## Ca2HgZn3O6 (space group P3m1)
MACE-MPA-0 (machine-learned potential) results
wavenumber of the lowest-lying optical phonon at the Brillouin zone centre (negative if imaginary): 20.57 cm^-1

## Mo4Nb3 (space group R-3m)
DFT (PBEsol) results
wavenumber of the lowest-lying optical phonon at the Brillouin zone centre (negative if imaginary): 165.2 cm^-1
phonon-limited basal-plane resistivity at room temperature: 4.735 micro-ohm cm
c-axis electron-phonon resistivity at room temperature: 5.736 micro-ohm cm
electron-phonon coupling constant λ: 0.259
electron mean free path (EMFP) at room temperature: 17.59 nm

## HfSSe (space group P3m1), -2.4% biaxial strain parallel to (0001), zero out-of-plane strain
r2SCAN+D3(BJ) results
wavenumber of the lowest-lying optical phonon at the Brillouin zone centre (negative if imaginary): 20.15 cm^-1

## NbNiCo4 (space group F-43m), on the lattice of NbIrCo4
r2SCAN meta-GGA results
wavenumber of the lowest-lying optical phonon at the Brillouin zone centre (negative if imaginary): 96.92 cm^-1